Computed values

[r²SCAN+rVV10 with HSE06 band edges] SnS on SnS2 (remark: unreliable, as it has next to no gap; this method failed a lab check: barrier for holes): valence band offset (SnS₂ relative to SnS) = -2.02 eV
[r²SCAN+rVV10 with HSE06 band edges] 2D heterostructure SnS₂/Bi₂Te₃ (remark: this method failed a lab check: barrier for holes): valence band offset (Bi₂Te₃ relative to SnS₂) = 1.62 eV
[r²SCAN+rVV10 with HSE06 band edges] 2D heterostructure GeSe/SnS₂ (remark: unreliable, as it has next to no gap; this method failed a lab check: barrier for holes): valence band offset (SnS₂ relative to GeSe) = -1.94 eV
[r²SCAN+rVV10 with HSE06 band edges] PtTeS on BiOI (remark: this method failed a lab check: barrier for holes): valence band offset (BiOI relative to PtTeS) = -0.385 eV
[r²SCAN+rVV10 with HSE06 band edges] InOBr on HfS2 (remark: this method failed a lab check: barrier for holes): valence band offset (HfS₂ relative to InOBr) = 1.07 eV
[r²SCAN+rVV10 with HSE06 band edges] 2D heterostructure arsenene/GaSe (remark: this method failed a lab check: barrier for holes): valence band offset (GaSe relative to arsenene) = -0.670 eV
[r²SCAN+rVV10 with HSE06 band edges] MoTe2 on WSSe (remark: this method failed a lab check: barrier for holes): valence band offset (WSSe relative to MoTe₂) = -0.161 eV
[r²SCAN+rVV10 with HSE06 band edges] 2D heterostructure BiOCl/MgPSe₃ (remark: this method failed a lab check: barrier for holes): valence band offset (MgPSe₃ relative to BiOCl) = 1.61 eV
[r²SCAN+rVV10 with HSE06 band edges] 2D heterostructure MgI₂/HfNCl (remark: this method failed a lab check: barrier for holes): valence band offset (HfNCl relative to MgI₂) = -0.752 eV
[r²SCAN+rVV10 with HSE06 band edges] YOBr on Bi2Te2S (remark: this method failed a lab check: barrier for holes): valence band offset (Bi₂Te₂S relative to YOBr) = 2.41 eV
[r²SCAN+rVV10 with HSE06 band edges] 2D heterostructure PdS₂/MgAl₂Se₄ (remark: this method failed a lab check: barrier for holes): valence band offset (MgAl₂Se₄ relative to PdS₂) = 0.805 eV
[r²SCAN+rVV10 with HSE06 band edges] 2D heterostructure CdBr₂/HfSeS (remark: this method failed a lab check: barrier for holes): valence band offset (HfSeS relative to CdBr₂) = 1.76 eV
[r²SCAN+rVV10 with HSE06 band edges] BN on antimonene (remark: this method failed a lab check: barrier for holes): valence band offset (antimonene relative to BN) = 1.91 eV
[r²SCAN+rVV10 with HSE06 band edges] 2D heterostructure Mo₀.₂₅W₀.₇₅Se₂/SnSe (remark: this method failed a lab check: barrier for holes): valence band offset (SnSe relative to Mo₀.₂₅W₀.₇₅Se₂) = 0.646 eV
[r²SCAN+rVV10 with HSE06 band edges] MgI2 on PdSe2 (remark: this method failed a lab check: barrier for holes): valence band offset (PdSe₂ relative to MgI₂) = 0.834 eV
[r²SCAN+rVV10 with HSE06 band edges] 2D heterostructure AlOCl/phosphorene (remark: this method failed a lab check: barrier for holes): valence band offset (phosphorene relative to AlOCl) = 3.52 eV
[r²SCAN+rVV10 with HSE06 band edges] PbO on WSe2 (remark: this method failed a lab check: barrier for holes): valence band offset (WSe₂ relative to PbO) = 0.218 eV
[r²SCAN+rVV10 with HSE06 band edges] 2D heterostructure WSSe/MoS₂ (remark: this method failed a lab check: barrier for holes): valence band offset (MoS₂ relative to WSSe) = -0.980 eV
[r²SCAN+rVV10 with HSE06 band edges] 2D heterostructure Mg(OH)₂/MoSi₂N₄ (remark: this method failed a lab check: barrier for holes): valence band offset (MoSi₂N₄ relative to Mg(OH)₂) = -0.368 eV
[r²SCAN+rVV10 with HSE06 band edges] ZrS2 on PtTeS (remark: this method failed a lab check: barrier for holes): valence band offset (PtTeS relative to ZrS₂) = 0.497 eV
[r²SCAN+rVV10 with HSE06 band edges] 2D heterostructure HfSeS/MoO₃ (remark: unreliable, as it has next to no gap; this method failed a lab check: barrier for holes): valence band offset (MoO₃ relative to HfSeS) = -2.45 eV
[r²SCAN+rVV10 with HSE06 band edges] 2D heterostructure PbO/ZnPS₃ (remark: this method failed a lab check: barrier for holes): valence band offset (ZnPS₃ relative to PbO) = -1.42 eV
[r²SCAN+rVV10 with HSE06 band edges] 2D heterostructure MgBr₂/ZrSe₂ (remark: this method failed a lab check: barrier for holes): valence band offset (ZrSe₂ relative to MgBr₂) = 2.04 eV
[r²SCAN+rVV10 with HSE06 band edges] 2D heterostructure PtSeS/WSeS (remark: this method failed a lab check: barrier for holes): valence band offset (WSeS relative to PtSeS) = 0.780 eV
[r²SCAN+rVV10 with HSE06 band edges] InSe on GeI2 (remark: this method failed a lab check: barrier for holes): valence band offset (GeI₂ relative to InSe) = 0.185 eV
[r²SCAN+rVV10 with HSE06 band edges] GeBi2Te4 on PtS2 (remark: this method failed a lab check: barrier for holes): valence band offset (PtS₂ relative to GeBi₂Te₄) = -1.40 eV
[r²SCAN+rVV10 with HSE06 band edges] 2D heterostructure HfNBr/In2Se3-oct (remark: this method failed a lab check: barrier for holes): valence band offset (In₂Se₃-oct relative to HfNBr) = 0.130 eV
[r²SCAN+rVV10 with HSE06 band edges] 2D heterostructure MgI₂/ZrNCl (remark: this method failed a lab check: barrier for holes): valence band offset (ZrNCl relative to MgI₂) = -0.693 eV
[r²SCAN+rVV10 with HSE06 band edges] 2D heterostructure PtS₂/HfS₂ (remark: this method failed a lab check: barrier for holes): valence band offset (HfS₂ relative to PtS₂) = 0.0331 eV
[r²SCAN+rVV10 with HSE06 band edges] LaOI on BiOBr (remark: this method failed a lab check: barrier for holes): valence band offset (BiOBr relative to LaOI) = -0.962 eV
[r²SCAN+rVV10 with HSE06 band edges] 2D heterostructure MoS₂/Mo₀.₅W₀.₅Se₂ (remark: this method failed a lab check: barrier for holes): valence band offset (Mo₀.₅W₀.₅Se₂ relative to MoS₂) = 0.783 eV
[r²SCAN+rVV10 with HSE06 band edges] 2D heterostructure ScOBr/In2Se3-tet (remark: this method failed a lab check: barrier for holes): valence band offset (In₂Se₃-tet relative to ScOBr) = 2.63 eV